Simulation summary

According to PET-MAD-S 1.6 (machine-learned potential), IrSiS (space group P21/c) (remark: without LO-TO splitting) has an ω_max(Γ) of 490 cm-1.
According to DFT-PBEsol, RbKCd2As2 (space group P4mm) (remark: doubtful: the gap is so narrow that the bands may be crossed or inverted) has a computed energy gap of 0.13 eV.